LiErSe2 (R-3m) by r2SCAN meta-GGA → conduction-band effective mass 0.44 m_0
Am1 O3 Sc1 (Pnma) by r2SCAN meta-GGA → conduction-band effective mass 7.20 m_0
KBiP2S7 (P21/c) by r2SCAN+rVV10 → conduction-band effective mass 1.40 m_0
Cu1 Mg1 O12 P3 Ti1 (R3c) by r2SCAN meta-GGA → conduction-band effective mass 13.00 m_0
Be1 F4 Rb1 Tl1 (P2<sub>1</sub>/m) by r2SCAN meta-GGA → conduction-band effective mass 1.10 m_0
CsNa2BN2 (I4/mmm) by r2SCAN meta-GGA → conduction-band effective mass 0.45 m_0
beta-tetrabromogermane by r2SCAN+rVV10 → conduction-band effective mass 3.40 m_0
Nd1 S6 Tm3 (P2<sub>1</sub>/m) by r2SCAN meta-GGA → conduction-band effective mass 0.69 m_0
arsenenic acid (HAsO<sub>3</sub>) (P2<sub>1</sub>/c) by r2SCAN+rVV10 → conduction-band effective mass 0.53 m_0
CdI2-type vanadium(II) iodide (P-3m1) by r2SCAN+U+rVV10 → conduction-band effective mass 2.90 m_0
As4 Fe1 (C222<sub>1</sub>) by r2SCAN meta-GGA → conduction-band effective mass 1.10 m_0
chalcopyrite cadmium tin diphosphide (I-42d) by r2SCAN+rVV10 → conduction-band effective mass 0.08 m_0 [measured: electron mass = 0.035 m_e (density-of-states)]
Cs1 Pr1 Si1 Te4 (P2<sub>1</sub>/m) by r2SCAN+rVV10 → conduction-band effective mass 0.60 m_0
C<sub>9</sub>H<sub>9</sub>ClO (Fdd2) by r2SCAN+rVV10 → conduction-band effective mass 4.80 m_0
Mo1 O2 Sc1 (C2/c) by r2SCAN+U → conduction-band effective mass 0.19 m_0
Fr2 O3 Sn1 (Cmcm) by r2SCAN meta-GGA → conduction-band effective mass 0.30 m_0
Cs2 Se4 Sn2 Sr1 (C2/m) by r2SCAN+rVV10 → conduction-band effective mass 0.37 m_0
C<sub>9</sub>H<sub>15</sub>N<sub>3</sub>O<sub>6</sub>S (P-1) by r2SCAN+rVV10 → conduction-band effective mass 3.60 m_0
As1 Br1 Ca4 S2 (I4/mmm) by r2SCAN+rVV10 → conduction-band effective mass 0.40 m_0
Bi2 O10 Se1 Te2 (C2/c) by r2SCAN meta-GGA → conduction-band effective mass 1.80 m_0
C<sub>6</sub>H<sub>10</sub>O<sub>3</sub> (P-1) by r2SCAN+rVV10 → conduction-band effective mass 5.60 m_0
C<sub>16</sub>H<sub>14</sub>N<sub>6</sub>O (P-1) by r2SCAN+rVV10 → conduction-band effective mass 8.50 m_0
O5 Pd2 Y2 (P4<sub>2</sub>/m) by r2SCAN meta-GGA → conduction-band effective mass 1.70 m_0
three-layer Aurivillius La<sub>2</sub>Bi<sub>2</sub>Ti<sub>3</sub>O<sub>12</sub> by r2SCAN meta-GGA → conduction-band effective mass 0.65 m_0